{"formula": "monoclinic ZrO₂", "case": "Te_O defect, +1 charge state, spin-1/2, at the O site with 3 Zr neighbors at an average distance of 2.09 Å, near-C1 symmetry", "xc": "hybrid DFT (HSE06)", "remark": "this charge is never the stable one", "total oxygen spin population [electrons]": 0.41, "total tellurium spin population [electrons]": 0.45, "total zirconium spin population [electrons]": 0.14}